[B3LYP-D4/C-PCM with no outer waters] [SiO(C7H4O3)(OH)2]²⁻ dianion in the aqueous phase, tetrahedral, singlet, ligand bound by 1 phenolic O; ligand, in any protonation state: salicylate: bond distance between Si and the ligand's phenolic O = 1.696 Å, Si–oxo bond length = 1.567 Å, min. bond length (Si-OH) = 1.653 Å, maximum Si–OH bond distance = 1.671 Å